According to SOGGA, cubic ReO3 (at a pressure of 6 GPa) has a softest optical mode frequency at q = 0 (negative if unstable) of 364.5 1/cm.